{"compound": "monoclinic NbAlAs₂Cl₂", "space_group": "P2/m, #10", "method": "PBE+D3(BJ)", "volume [Å3/atom]": 20.1}